Calculated properties

crystal; symmetry; functional; remark; ΔH_mix relative to Mg2CdZnSe4 (Cm) and Mg2CdZnS4 (Cm) [meV/atom]
ZnCdMg2SeS3; Cm; PBEsol+D3(BJ); doubtful: it includes the strain energy of another functional's geometry; 2.003
Mg2CdZnSe3S; Cm; HSE06; doubtful: it includes the strain energy of another functional's geometry; -6.627